First-principles data

crystal	symmetry	method	bulk elastic modulus [GPa]
PrOs2	Fd-3m	r2SCAN	205